Simulation summary

CeNi2Si2 in I4/mmm / DFT (r2SCAN) / theoretical density: 6.78 g/cc / atomisation energy per atom: 5.33 eV atom⁻¹ / electronic DOS g(EF): 0.741 per eV per atom
TbInS3 in Cmcm / DFT (r2SCAN) / theoretical density: 5.75 g/cc
TiMnAs in Pnma / DFT (r2SCAN) / theoretical density: 6.74 g/cc / atomisation energy per atom: 4.35 eV atom⁻¹ / electronic DOS g(EF): 0.258 per eV per atom
CuMnF4 in Pc / r2SCAN+U / theoretical density: 4.65 g/cc / energy relative to competing phases: 9 meV per atom